DFT results

When the (041) surface of Sn2GaY in Cmcm is calculated with DFT (r2SCAN), the surface energy is 0.7 J m-2. We ran DFT (r2SCAN) on WAs in Pnma and found that its formation energy per atom is 0.0 eV per atom. When CaNaSb in F-43m is calculated with hybrid DFT (HSE06), the computed smallest valence-to-conduction band separation at the same k-point is 2.53 eV and the bandgap calculated with spin–orbit coupling (SOC) is 2.06 eV. When Ge2SiN4 in R-3 is calculated with hybrid DFT (HSE06), the computed smallest valence-to-conduction band separation at the same k-point is 4.58 eV. We ran DFT (r2SCAN) on Mo7VGe6Si10 in Pmma and found that its incompressibility is 196 GPa. We ran r2SCAN+rVV10 on the (01-13) surface of Mg2Sr4Sb2S3 in P-3m1 and found that its surface energy is 0.5 J m-2. We ran RPBE on the (110) surface of ordered NiGa0.5Al0.5 in Fm-3m and found that its E_ads(H) from RPBE is -0.16 eV, its CH3 adsorption energy using the revised PBE functional of Hammer, Hansen and Nørskov is 1.01 eV and its energy of adsorption of H minus that of CH3 using the Hammer–Hansen–Nørskov revised PBE (RPBE) functional is -1.17 eV. We ran r2SCAN+rVV10 on the (213) surface of ScMg2CuTe4 in I-4 (remark: may be polar) and found that its surface energy is 0.5 J m-2. We ran DFT (r2SCAN) on PaAg2CsTe2S2 in C2/m (elements: metals) (remark: another defect is cheaper) and found that its E_form of the lowest-energy stoichiometric antisite pair is 2.70 eV. We ran r2SCANh on SnHf11N16 in P-4 and found that its formation energy per atom is -1.6 eV per atom. When ordered Ta4Se0.5S0.5 in C2/m is calculated with DFT (r2SCAN), the ⟨γ⟩_Wulff is 0.34 J m-2, the Wulff area ratio A_{hkl}/A_total for the dominant form is 89 %, the flatness of the equilibrium crystal shape is 13.93, the degree of elongation of the equilibrium particle shape is 1.08 and the Wulff shape sphericity Ψ is 0.36. When Hf2CuGd4O12 in P-1 is calculated with DFT (r2SCAN), the G is 72 GPa and the E is 189 GPa. We ran G0W0 from r2SCAN on Pb2RbI5 in I4/mcm and found that its computed difference between the direct and fundamental G0W0 band gaps without excitonic effects is 0.09 eV. We ran DFT (r2SCAN) on the (010) surface of Al2S3 in Cc and found that its surface energy is 0.5 J m-2. We ran DFT (r2SCAN) on SnPO4F in C2/c and found that its computed bandgap is 3.9 eV. We ran DFT (r2SCAN) on the (001) surface of Pt4Ir4W3Ta in Amm2 and found that its surface energy is 2.4 J m-2.